First-principles data

[r²SCAN] GaRuSr (P4/nmm, #129), (101) surface plane, 15.1 Å film: work function φ = 3.7 eV
[r²SCAN] USbSe (P4/nmm), (100) surface, 8.2 Å film: work function φ = 4.0 eV